Simulation summary

| Crystal | Space group | System | Theory | Remark | Density of states within about 0.4 eV of the Fermi level [states/eV per atom] |
|---|---|---|---|---|---|
| orthorhombic La3Co | Pnma | - | AM05 | - | 1.164 |
| HfZr12Zn3 | P4/mmm | neutral Zr vacancy (site 2 of 5), 32-atom cell | HISS | - | 0.724 |
| orthorhombic Ba2CuGa7 | Cmm2 | silicon dopant on a gallium site (site 1 of 5), 1 in 21 | r2SCAN | doubtful | 0.317 |
| Mg2WPd9 | P4/mmm | neutral Pd-on-W antisite, 48-atom cell | PBEsol | - | 0.788 |